| Crystal | Symmetry | Case | Theory | Remark | Result |
|---|---|---|---|---|---|
| CoPt₂NiGe₄ | Pm | -1.6% strain applied along the [100] axis | r²SCAN | - | atomic volume 14.7 A^3/atom |
| Sc6InN7 | R-3m | -2% biaxial strain in the (0001) plane | PBEsol | doubtful: the gap is so narrow that the bands may be crossed or inverted | calculated direct band gap 0.908 eV |